Formula	Symmetry	Functional	Result
Cd$_2$AsCl	Pmma	r2SCAN+rVV10 shifted to the HSE06 gap	calculated onset above band gap 0.51 eV; onset of direct absorption at 10 per μm 2.89 eV; direct absorption at 589 nm 0.34 per μm; efficiency of an ideal solar cell 0.5 μm thick by direct absorption 14.2 %
CsYPuI$_6$	P312	r2SCAN+rVV10	energy above hull 59 meV/atom; cohesive energy 3.50 eV/atom; density 4.54 g/cm³; formation energy with spin-orbit coupling -1.496 eV/atom
ordered In$_{0.5}$Al$_{0.5}$F$_2$	C2/m	r2SCAN+SOC	r2SCAN gap with the coupling 2.32 eV
Rb$_2$Li$_2$ThSe$_4$	C2/m	r2SCAN+rVV10	quadrupole coupling size (Li) 0.037 MHz; highest NQR line (Li) 0.020 MHz; field gradient Vzz (Th) 14.8 ×10²¹ V/m²; field gradient's asymmetry (Th) 0.24; quadrupole coupling size (Th) 1110 MHz; highest NQR line (Th) 329 MHz
CoSn	P6$_3$/mmc	r2SCAN+SOC	orbital moments (spins along [210], Co) 0.079 μB; orbital moments (spins along b, Co) 0.080 μB
LiGeTe$_2$	P$\bar{1}$	HSE06	calculated band gap 0.99 eV
NbVPd$_2$	P4/mmm	r2SCAN	mean spins with what they induce (V) 1.79 μB
Na$_2$BaCaCl$_6$	R3	HSE06	calculated least direct gap 6.73 eV; calculated band gap with spin-orbit coupling 6.71 eV
TbAg2Si2	I4/mmm	r2SCAN	unscreened plasma energy of free electrons 4.47 eV; least unscreened plasma energy over polarisations 4.24 eV; lowest plasmon 14.87 eV; sunlight absorbed by an opaque piece 47 %; daylight through a 10 nm film 32 %; width of hyperbolic range 0.00 eV
Ni$_9$AlB$_8$	Cmcm	r2SCAN	calculated band gap 0.00 eV
La$_4$Pd$_3$Si	Pmm2	r2SCAN	mean Bader basin volume (La) 24.0 Å³; mean Bader basin volume (Pd) 28.0 Å³; mean Bader basin volume (Si) 27.8 Å³
C$_8$H$_4$F$_4$N$_2$O	P$\bar{1}$	r2SCAN+rVV10	electron mass (at 14° from a) 0.77 m_e; electron mass (along [11−1]) 1.0 m_e; electron mass (at 23° from [111]) 1.1 m_e